| Compound | Functional | Shortest Ge-O bond in the coordination sphere of the central atom [Å] | Upper end of the range of central Ge to ligand O distances [Å] | IAO net atomic charge on the central germanium atom [e] | Central-atom Ge charge from Bader charge analysis [e] | Intramolecular distance between the two central atoms [Å] |
|---|---|---|---|---|---|---|
| gaseous [Ge(OtBu)2]2 | PBE0-D3(BJ) | 1.822 | 1.982 | 0.75 | 1.32 | 3.162 |